When a Ga atom (neighbours O at 1.84, 1.88 and 1.89 Å; nearest metal Ga at 3.13 Å; 1.81 Å from the defect) with the most spin in its sphere at an O vacancy (charge +1; the missing O was bonded to 2 In and 2 Ga; nearest metals Ga at 1.8 Å, In at 2.5 Å, Ga at 2.6 Å, In at 2.8 Å and Ga at 3.4 Å) in amorphous oxide of In and Ga in the atomic ratio 2:1 is calculated with r²SCAN (remark: a learned potential made the glass; it may ionize in a larger cell; this form is never the stable one in HSE06), the net s spin on the atom (in its PAW sphere) is 0.131 electrons, the net p spin on the atom (in its PAW sphere) is 0.111 electrons and the net d spin on the atom (in its PAW sphere) is 0.005 electrons.

When an O atom (bonded to 1 In, 1 Ga and 2 Zn at 1.92 to 2.23 Å) in amorphous In-Ga-Zn-O (In:Ga:Zn = 2:1:3) (defect-free, melt-quenched sample 1) is calculated with r²SCAN (remark: such values missed their lab check; a learned potential made the glass; the sign means little, as η is near 1), the quadrupole coupling C_Q of ¹⁷O is 1.96 MHz and the field-gradient asymmetry η is 0.93.